DFT results

With GGA-PBEsol, we obtain for Hf3ZrO8 (No. 121) (+2% uniaxial strain along [001]) a mean transverse strain of -0.206 %.

Calculations on HfSi5N8 (I-4) (-0.8% uniaxial strain along [001]) with GGA-PBEsol yield a mean transverse strain of 0.272 %.

With GGA-PBEsol, we obtain for CuAl5 (No. 164) (-1.5% uniaxial strain along [0001]) a mean transverse strain of 0.494 %.

Calculations on Ti3Co3Ge2Si (No. 174) (+2.4% uniaxial strain along [1-100]) with r²SCAN yield a mean transverse strain of -0.685 %.

With r²SCAN, we obtain for HfTiNb2C2N2 (No. 156) (+1% uniaxial strain along [11-20]) a mean transverse strain of -0.209 %.

Calculations on SnSi5C3Ge3 (No. 156) (-0.5% uniaxial strain along [0001]) with GGA-PBE yield a mean transverse strain of 0.090 %.

Calculations on Tl2Al2SSe3 (No. 156) (-0.8% uniaxial strain along [1-100]) with PBE+D3(BJ) yield a mean transverse strain of 0.206 %.

With GGA-PBEsol, we obtain for LiAgGa2O4 (No. 156) (-1.2% uniaxial strain along [0001]) a mean transverse strain of 0.345 %.

With r²SCAN, we obtain for K4CdP2 (R-3m) (-1.6% uniaxial strain along [11-20]) a mean transverse strain of 0.378 %.

With GGA-PBE, we obtain for Ba2ZrTiO6 (P4/mmm) (-0.8% uniaxial strain along [001]) a mean transverse strain of 0.194 %.

Calculations on SnGe (No. 166) (+1.5% uniaxial strain along [11-20]) with GGA-PBE yield a mean transverse strain of -0.365 %.

With r²SCAN, we obtain for calcite-type FeBO3 (R-3c) (+1.6% uniaxial strain along [0001]) (remark: not the ground state) a mean transverse strain of -0.347 %.

With r²SCAN, we obtain for TiRuO3 (R3c) (+1% uniaxial strain along [0001]) a mean transverse strain of -0.499 %.

With GGA-PBE, we obtain for CoAg2Cu5 (No. 156) (-1.5% uniaxial strain along [1-100]) a mean transverse strain of 0.523 %.

With r²SCAN, we obtain for SnSi4Ge5 (I-4) (-0.5% uniaxial strain along [001]) a mean transverse strain of 0.135 %.

With GGA-PBE, we obtain for MnRh6Co (No. 187) (-3.6% uniaxial strain along [1-100]) a mean transverse strain of 1.044 %.

With GGA-PBEsol, we obtain for InGa2AlO6 (No. 146) (+1.5% uniaxial strain along [1-100]) a mean transverse strain of -0.467 %.

With GGA-PBEsol, we obtain for hexagonal-diamond Ge (P63/mmc) (-1% uniaxial strain along [11-20]) a mean transverse strain of 0.205 %.

Calculations on Ge2BiSbS5 (R3m) (-0.8% uniaxial strain along [0001]) with rev-vdW-DF2 yield a mean transverse strain of 0.160 %.

With GGA-PBE, we obtain for HfZrO4 (P-4m2) (-1.6% uniaxial strain along [001]) a mean transverse strain of 0.162 %.

With GGA-PBE, we obtain for MnGe4Se2Te3 (No. 107) (-1% uniaxial strain along [001]) a mean transverse strain of 0.066 %.

With GGA-PBEsol, we obtain for WN (No. 186) (+1% uniaxial strain along [0001]) a mean transverse strain of -0.333 %.

Calculations on Hf5GaSn3 (No. 193) (-1% uniaxial strain along [1-100]) with GGA-PBEsol yield a mean transverse strain of 0.244 %.

With GGA-PBE, we obtain for K4SbTaO6 (No. 143) (-3% uniaxial strain along [0001]) a mean transverse strain of 0.077 %.

Calculations on InGaO3 (No. 161) (+1.5% uniaxial strain along [0001]) with GGA-PBEsol yield a mean transverse strain of -0.318 %.

With GGA-PBEsol, we obtain for Zn2STe (No. 156) (-2.25% uniaxial strain along [1-100]) a mean transverse strain of 0.659 %.

With GGA-PBEsol, we obtain for NiMn (No. 123) (-1.5% uniaxial strain along [001]) a mean transverse strain of 0.639 %.

Calculations on TiTaC2 (No. 166) (+0.8% uniaxial strain along [1-100]) with GGA-PBEsol yield a mean transverse strain of -0.181 %.

Calculations on ZnBi2SnO6 (No. 146) (+0.5% uniaxial strain along [11-20]) with GGA-PBEsol yield a mean transverse strain of -0.204 %.

With GGA-PBEsol, we obtain for Re4As6S3 (R3m) (-2% uniaxial strain along [11-20]) a mean transverse strain of 0.502 %.

Calculations on InAlO3 (No. 161) (+2% uniaxial strain along [1-100]) with GGA-PBEsol yield a mean transverse strain of -0.586 %.

With PBE+D3(BJ), we obtain for Mn2Sb2Te5 (No. 164) (+0.75% uniaxial strain along [11-20]) a mean transverse strain of -0.217 %.